DFT results

| crystal | case | method | maximum attractive force on the departing Sr atom [eV/Å] | outward normal displacement of Sr at peak force [Å] | polar angle of the outgoing velocity as the Sr comes free [°] | lateral kinetic energy of the Sr atom as it clears the surface [eV] | total kinetic energy of the slab atoms at the moment the Sr comes clear [eV] | maximum slab-atom displacement d_max as the Sr clears the surface [Å] |
|---|---|---|---|---|---|---|---|---|
| bare tetragonal SrTiO3(001), SrO-ended | recoil ejection of Sr from the surface, individual trajectory of strontium recoiling perpendicularly outward from 0.19 Å below the slab's highest atom, initial kinetic energy 11.77 eV, 8 Sr–O bonds to the surface, 0 K, 1.21 nm² cell | r²SCAN molecular dynamics | 4.29 | 2.47 | 1 | 0.00 | 0.84 | 0.29 |